With DFT (PBE), we obtain for a (111) surface slab of Au (~9 Å thick, outermost Au replaced by Fe) a calculated Eg of 0.00 eV.

Calculations on HfSiC2 [No. 160] with PBE0@PBE yield a calculated Eg of 2.73 eV.